[r²SCAN0] Rb2SnF6 in P-3m1: calculated smallest valence-to-conduction band separation at the same k-point = 9.51 eV, density = 4.49 g/cm³, energy above the convex hull of competing phases = -71 meV/atom
[the RPA on formation and cohesion (on PBEsol's orbitals)] Mg3Pd in P63/mmc: cohesive energy E_coh from ACFDT-RPA = 2.32 eV atom⁻¹, ΔE_f^RPA = -0.41 eV atom⁻¹
[r²SCAN+rVV10] LBO (lithium triborate) in Pna2₁, #33: elastic shear modulus = 50 GPa, modulus of elasticity = 126 GPa
[r²SCAN] GdCd₄In in F-43m, #216: maximum magnetic moment on an individual atom = 7.34 μ_B, saturation magnetization = 0.00 T, magnitude of the spin polarisation P at the Fermi energy = 0.0 %, energy by which FM order is favored over the best competing order = -16 meV per magnetic atom
[r²SCAN+rVV10] CaMgAsH in P4/nmm, #129: density = 3.21 g/cm³, energy above the convex hull of competing phases = 61 meV/atom, cohesive energy = 3.27 eV atom⁻¹
[r²SCAN+U] CuMn₂F₆ in Cmmm, #65: maximum magnetic moment on an individual atom = 4.04 μ_B, saturation magnetization = 0.79 T, magnitude of the spin polarisation P at the Fermi energy = 100 %, energy by which FM order is favored over the best competing order = 24 meV per magnetic atom
[r²SCAN] Li3OsAl2 in P4/nmm: bulk elastic modulus = 42 GPa
[GGA-PBE] C14 YRu₂: magnetic moment per atom = 0.00 μB/atom
[GGA-PBE] spinel zirconium(IV) nitride: E_form = -1.50 eV atom⁻¹
[HSE06+D3] Y₂Po₂Te in R-3m, #166: E_form = -1.42 eV atom⁻¹
[r²SCAN] W₃Ni₃BP₂ in P-6, #174: E_form = -0.35 eV atom⁻¹
[r²SCAN+rVV10] AgSe₂Cl₆ in P-1, #2: V/N = 27.1 Å3/atom